DFT results

## m-hafnium(IV) oxide, Ba–Ba defect pair (Ba_Hf–Ba_Hf), charge -1, spin 1/2, about C1 symmetry, nucleus: Ba with 10 O at 2.32 to 3.31 Å, part of the defect, 2.45 Å from the atom with the most spin
HSE06 results
remark: this charge is never the stable one; the isotropic part lacks core polarization
principal ¹³⁷Ba hyperfine value (smallest in size): 39.0 MHz
principal ¹³⁷Ba hyperfine value (middle in size): 39.5 MHz
principal ¹³⁷Ba hyperfine value (largest in size): 108 MHz